First-principles data

Me-amd adsorbed on Al/Ni-terminated NiAl(110) precovered with 5.3 Al(CH3) per nm², 0.94 nm² cell, Me-amd: N,N'-dimethylacetamidinate by rev-vdW-DF2 (remark: an adsorbed state may be short-lived) => net Bader charge on the adsorbate -0.80 e, work function change on adsorption -0.49 eV, highest harmonic wavenumber of the adsorbate 3082 cm-1
amorphous InGaZnO4 quenched at 3 K/ps, Ga atom (bonded to 4 O; 2.54 Å from the defect) at interstitial H (charge +1; as a hydroxyl; nearest metals Ga at 2.5 Å, Ga at 2.5 Å, In at 2.7 Å, In at 2.7 Å and In at 3.0 Å) by r2SCAN (remark: not checked against measurements; a learned potential made the glass; without the cell's charged background, about 0.2 eV higher per unit of positive charge; with the core hole its sign may differ) => initial-state Ga 1s binding-energy shift (relative to its element's mean in the defect-free film) -0.01 eV, initial-state Ga 1s binding-energy shift (relative to the same atom without the defect) 0.11 eV
PH3 adsorbed on the clean Ni(111) surface, associative (non-dissociative) adsorption at 1.20 nm⁻² by vdW-DF2 (remark: the same calculation in r2SCAN+rVV10 missed its lab check; at best metastable, as a reacted form is lower in r2SCAN+rVV10) => adsorption energy (negative if bound) -0.89 eV
surface step AlI2* + CuCl* → AlClI2* + Cu* on the aluminum-terminated (001) face of θ-CuAl2 by harmonic transition-state theory on RPBE//rev-vdW-DF2 (remark: the surface itself rearranges) => log10 of the backward rate constant in s⁻¹ (300 °C, per site at unit coverages) 10.8
gaseous NiF3, name: nickel trifluoride by PBE0-D3(BJ)//ωB97X-D3(BJ) (remark: not checked against measurements) => vertical electron affinity 4.17 eV, adiabatic electron affinity 4.57 eV, anion vertical detachment energy 5.09 eV
wurtzite-type Zn0.67Mg0.33O substituted with lithium on 4.17% of the cation sites and compensating oxygen vacancies on 2.08% of the oxygen sites, zero stress, one Zn30Mg16Li2O47 special quasirandom structure (SQS) by r2SCAN+rVV10 => effective coordination number of Zn 3.9, mean bond length of Zn 1.963 Å, effective coordination number of Mg 4.0, mean bond length of Mg 1.962 Å, effective coordination number of Li 3.4, mean bond length of Li 1.933 Å
the transition state of the gas-phase reaction MoH2Cp2 + Si(OH)(NH2)3 → MoH2(OSi(NH2)3)Cp + CpH, singlet path; second reactant: a molecular model of a silanol on nitride; surface modeled: silicon nitride by ωB97X-D3(BJ) => H-C distance (forming bond) 1.33 Å, H-C Mayer bond order (forming bond) 0.55
aqueous cleavage of the Si-Si bond of Si(SiH3)(CH3)(OH)-SiH3 (a cluster model of silicon with carbon) by water, direct mechanism in pure water, no adduct, 3 extra explicit H2O by r2SCAN-D4/SMD//B3LYP-D4 (remark: this method missed its lab check) => Gibbs energy of the reactant complex relative to the separated reactants (25 °C) 9.0 kJ/mol, Gibbs energy of the first transition state relative to the separated reactants (Si-O forms, Si-Si breaks and H transfer, 25 °C) 103.5 kJ/mol, Gibbs energy of the intermediate relative to the separated reactants (with the bond broken and a new group on the center, 25 °C) 73.0 kJ/mol, Gibbs energy of the product complex relative to the separated reactants (25 °C) -81.5 kJ/mol
bare CoSi2(111), ending in a Si-Co-Si trilayer, C atom (bonded to H and 2 O) of intact adsorbed HCOOH, coverage 0.91 per nm² by PBEsol ΔSCF on r2SCAN+rVV10 geometries (remark: not checked against measurements; at best metastable, as a reacted form is lower) => core-level C 1s binding-energy shift (relative to C bonded to H and 2 O in gaseous HCOOH, after adding the adsorbate-free surface's work function) -3.04 eV
transition state for N penetration into the Si-terminated IrSi(011) surface, axes b < a < c, 1.3 N atoms/nm², between its most stable site on the surface and that up to 2.15 Å deep by rev-vdW-DF2 (remark: a whole plane shifted sideways, so it may depend on the slab's size) => height of N above the clean surface's top atoms -2.05 Å, distance from N to the nearest Si 1.80 Å, distance from N to the nearest Ir 2.10 Å, Bader charge of N -1.72 e
cubic InP [F-43m], Re dopant on an In site (ReIn), neutral charge state by r2SCAN => on-site force constant of Re (in any direction) 21.2 eV/Å²
removal of one fluorine atom from an isolated RhF(CO)2 molecule to leave Rh(CO)2 by ωB97M-V//ωB97X-D3(BJ) (remark: not checked against measurements) => bond dissociation energy at 0 K 4.39 eV
Ga1 Pt2 [Pmma], relaxed using the r2SCAN functional, b the shortest axis and a the longest by LAK + Boltzmann transport with a constant mean free path (remark: the same calculation in r2SCAN missed its lab check) => apparent carrier density from the size of the mean Hall coefficient at 295 K 0.623 ×10²² cm⁻³, Hall mobility at 295 K per nm of mean free path 1.84 cm²/(V s)
gas-phase reaction InMe2(NEtMe) → InMe2(NHMe) + C2H4 by CCSD(T)//PBE0-D3(BJ) (remark: not checked against measurements) => activation enthalpy at 298 K (one step) 261.8 kJ/mol
a-InGaZnO (In:Ga:Zn = 1:2:1), O atom (bonded to 2 In and 2 Zn at 2.06 to 2.14 Å), pristine, quenched model 3 by r2SCAN (remark: such values missed their lab check; a learned potential made the glass) => quadrupole coupling C_Q of ¹⁷O 1.83 MHz, field-gradient asymmetry η 0.71
single adatom of W on the Mo(110) substrate capped with one pseudomorphic Pd layer by transition-state theory on PBEsol with r2SCAN+rVV10's prefactor (remark: not checked against measurements; the adatom is metastable, as it's lower once it enters or rearranges the surface; the added element's arrangement is assumed) => rate per path of hopping in the easiest direction (25 °C) 8e-06 s⁻¹, rate per path of hopping in the easiest direction (100 °C) 0.032 s⁻¹, rate per path of hopping in the easiest direction (250 °C) 390 s⁻¹, rate per path of hopping in the easiest direction (400 °C) 74000 s⁻¹
amorphous Al2O3 with 7.2 OH/nm², reaction GeH4 → GeH3* + H*, A = 1.11 nm² per cell by r2SCAN+rVV10 (remark: one patch of a glass that a learned potential made; the slab has a lower form) => Bader charge of the reacting O atom at the transition state -1.47 e, Bader charge of the reacting Al atom at the transition state 2.56 e, Bader charge of the reacting Ge atom at the transition state 1.57 e, Bader charge of the reacting H atom at the transition state -0.67 e
a single Ir adatom at an A step (with a square microfacet), with Ti in every second site of its edge, of Ir(111) by transition-state theory on PBEsol with r2SCAN+rVV10's prefactor (remark: the same calculation in r2SCAN+rVV10 missed its lab check on barriers; the added element's arrangement is assumed) => rate per path of hopping on the terrace (25 °C) 4300 s⁻¹, rate per path of hopping on the terrace (100 °C) 250000 s⁻¹, rate per path of hopping on the terrace (250 °C) 2.5e+07 s⁻¹, rate per path of hopping on the terrace (400 °C) 3.2e+08 s⁻¹
rutile SnO2 [P42/mnm], Fe dopant on a Sn site (FeSn), charge 0, spin 2, about D2h symmetry, nucleus: O with 1 Fe at 1.91 Å and 2 Sn at 2.11 to 2.12 Å, 1.91 Å from the atom with the most spin, mean of 4 alike by PBEsol on HSE06 geometries => isotropic ¹⁷O hyperfine coupling a -4.81 MHz, axial ¹⁷O hyperfine coupling b (A∥ = a + 2b) 2.18 MHz, quadrupole coupling eQVzz/h of ¹⁷O 6.26 MHz, net spin on the atom (in its Voronoi cell) 0.079 electrons
the gas-phase reaction ReF5 → ReF4 + F by a collision-limit estimate on ωB97M-V//PBE0-D3(BJ) (remark: not checked against measurements) => log10 of an upper bound on the high-pressure rate constant in s⁻¹ (200 °C) -25.2, log10 of an upper bound on the high-pressure rate constant in s⁻¹ (300 °C) -17.9, log10 of an upper bound on the high-pressure rate constant in s⁻¹ (400 °C) -12.8
gas-phase reaction RhF5 → RhF4 + F by a collision-limit estimate on PBE0-D3(BJ) with Lindemann falloff (remark: not checked against measurements) => log10 of an upper bound on the rate constant in s⁻¹ (300 °C, in 100 Pa of N2) 1.3
the gas-phase reaction Zr(NMe2)3(StBu) → Zr(NMe2)3 + StBu by PBE0-D3(BJ) (remark: not checked against measurements) => bond dissociation enthalpy at 298 K 371.4 kJ/mol, reaction entropy at 298 K and 1 bar 185 J/(mol K)
the reaction CH3CHCH2* → CH2CHCH2* + H* on Rh(211) by harmonic transition-state theory on optB88-vdW//rev-vdW-DF2 (remark: the same calculation in rev-vdW-DF2 missed its lab check on barriers) => log10 of the forward rate constant in s⁻¹ (200 °C) 11.3, log10 of the forward rate constant in s⁻¹ (300 °C) 11.6, log10 of the forward rate constant in s⁻¹ (400 °C) 11.7, log10 of the backward rate constant in s⁻¹ (300 °C, per site at unit coverages) 6.8, log10 of the reaction probability per collision from the gas (300 °C) 0.0
otherwise H-terminated 1 ML Ge on Si(001)-(2×1), reaction GeH2* → Ge* + H2(g) (elimination from an adsorbed fragment; the group's H leaves with one of its own H atoms) bridging neighbouring atoms of two dimers in one row (Ge and Ge), A = 2.36 nm² per surface cell by transition-state theory on ωB97M-V//r2SCAN+rVV10 with a CCSD(T) cluster correction (remark: not checked against measurements; a lower path may exist) => log10 of the rate constant of crossing the barrier in s⁻¹ (400 °C) 0.9, log10 of the rate constant of crossing the barrier in s⁻¹ (600 °C) 3.9, log10 of the rate constant of crossing the barrier in s⁻¹ (800 °C) 5.8, log10 of the rate constant of crossing the barrier in s⁻¹ (1000 °C) 7.1
co-substituted antipolar Pbca-HfO2 with Nb at a cation fraction of 6.25% and N at an anion fraction of 3.12%, zero stress, one Hf30Nb2O62N2 special quasirandom structure (SQS) by r2SCAN (remark: not checked against measurements) => shortest edge of the pseudocubic cell 4.999 Å, middle edge of the pseudocubic cell 5.059 Å, longest edge of the pseudocubic cell 5.226 Å
solution-phase reaction H2O + Te(GeH3)(GeH2OH) → TeH(GeH3) + GeH2(OH)2 (solvent: water), in pure water, 1 M undissociated molecules, continuum solvation only by r2SCAN-D4/SMD//B3LYP-D4 (remark: checked against only a few measurements) => Gibbs energy of reaction at 25 °C 19.6 kJ/mol
an extra Ge atom in fluorosilicate glass (SiOF) with 7% F, charge +1, mean over cells by r2SCAN (remark: not checked against measurements; the glass is a bond-switching model) => barrier to migrate 10 Å from its lowest site 0.71 eV
α-quartz SiO2, Si vacancy neighboring a C dopant on a Si site (VSi–CSi), charge -3, spin 1/2, about C1 symmetry, nucleus: Si with 4 O at 1.60 to 1.64 Å, 1.6 Å from the atom with the most spin by PBEsol on HSE06 geometries (remark: HSE06, which gave the structure, may spread the hole too far) => net spin on the atom (in its Voronoi cell) 0.009 electrons
4H-SiC [P63mc], C vacancy neighboring a F dopant on a C site (VC–FC), 4H, q = 0, S = 1/2, C(k)–C(k) sites, approx. C1 symmetry by DD-PBE0 on HSE06 geometries => net spin on all the C atoms 0.20 electrons, net spin on all the F atoms 0.10 electrons, net spin on all the Si atoms 0.70 electrons
amorphous Y2O3 on amorphous SiO2, O atom (bonded to 1 Si at 1.62 Å and 2 Y at 2.24 to 2.64 Å; 1.0 Å into the amorphous Y2O3 from the interface) in a stack by r2SCAN ΔSCF on HSE06 geometries (remark: atoms' shifts narrowly missed their lab check; one small model of the interface) => core-level O 1s binding-energy shift (relative to the mean line inside the amorphous Y2O3) 1.04 eV
Rh cluster with 5 atoms on θ-TaN(0001), the next N sites being fully occupied by NH, minimum-energy surface-parallel geometry by PBEsol (remark: a lower flat form between the capping groups may have been missed; an idealized termination) => shortest Rh-Rh distance within the cluster 2.32 Å, shortest distance to a surface H atom 2.12 Å, net Bader charge on the cluster -0.30 e, net Hirshfeld spin moment on the cluster 5.8 μB, adhesion energy against the free cluster frozen in this shape (positive if bound) 1.26 eV
decomposition of adsorbed Rh(CH2CHCH2)(CO) to adsorbed Rh(CH2CHCH2) and adsorbed CO on Al/Rh-terminated RhAl(110) by harmonic transition-state theory on RPBE//rev-vdW-DF2 => log10 of the forward rate constant in s⁻¹ (200 °C) 3.1, log10 of the forward rate constant in s⁻¹ (300 °C) 4.7, log10 of the forward rate constant in s⁻¹ (400 °C) 5.9, log10 of the backward rate constant in s⁻¹ (300 °C, per site at unit coverages) 6.0